Computed values

Crystal	System	Functional	Remark	Result
disordered RuO2 layer on Ru(0001), with 3.8 OH per nm² (a model of ruthenium's native oxide), carrying the product of O-H* + Ru(tmm)(CO)3 → O-Ru(CO)3(tmm·H)*	reaction Ru(CO)3(tmm·H)* + H2 → RuH(CO)3* + tmm·H2, 1.57 nm² cell	RPBE//r2SCAN+rVV10	not checked against measurements; a higher saddle may lie on the way; its electronic state is in doubt; one patch of a glass that a learned potential made	TS energy relative to separated reactants 1.33 eV
amorphous HfO2 film surface with an areal OH density of 6.7/nm²	reaction O-H* + HfCl4 → O-HfCl3* + HCl at a full inhibitor layer of CF3C2H4SH (bound by CF3C2H4SH + OH* → C3H4SF3* + H2O; 3.3 per nm²), cell footprint 1.19 nm², gas pressure set to 10 Pa	transition-state theory on rev-vdW-DF2//r2SCAN+rVV10	not checked against measurements; one patch of a glass that a learned potential made; the separated products may be too high; with estimated vibrations	E_A (Arrhenius) for volatile product desorption at 250 °C 0.27 eV; log10 of the first-order rate constant for desorption of the gaseous product in s⁻¹ at 250 °C 11.7
amorphous MoO3 slab with a surface OH density of 4.1 per nm², modeling the native oxide on molybdenum	reaction [C5H4N]H* + Hf(NMe2)4 → [C5H4N]Hf(NMe2)3* + HNMe2 (Hf(NMe2)4 = tetrakis(dimethylamido)hafnium) at a full inhibitor layer of pyridine (bound by pyridine → C5H4N* + H*; 2.0 per nm²), 1.46 nm² supercell	rev-vdW-DF2//r2SCAN+rVV10	not checked against measurements; from a constrained structure, not a true saddle; its electronic state is in doubt; one patch of a glass that a learned potential made	TS energy relative to separated reactants -0.77 eV; reaction barrier from the adsorbed state 0.15 eV
Ru(0001) surface covered by a quarter monolayer of oxygen on hcp sites in a (2×2) pattern	HfCl4 adsorbed on a full inhibitor layer of aniline (bound by aniline → C6H6N* + ½ H2; 4.0 per nm²), cell footprint 1.76 nm², gas pressure set to 10 Pa	transition-state theory on r2SCAN+rVV10	not checked against measurements; with estimated vibrations	log10 of the equilibrium site occupancy (fraction of sites) by the intact molecule at 250 °C, neglecting reactions -9.3